Simulation summary

compound, space group, case, method, formation energy from the elements [eV per atom]
monoclinic LaYTa2O8, P2/c, 2:2 superlattice, SevenNet-0 (machine-learned potential), -3.29